Computed values

According to r2SCAN meta-GGA, tetragonal Li7O2I3 (space group I4/mmm) (remark: doubtful: two programs disagree under PBEsol) has a direction-averaged hole mass m_h (harmonic mean) of 1.945 m0.